DFT results

PBEsol predicts that BaEuRu₂Ir₂Ge₄ (C222) has an average nearest-neighbor distance around Eu (CN = 22) of 3.553 Å.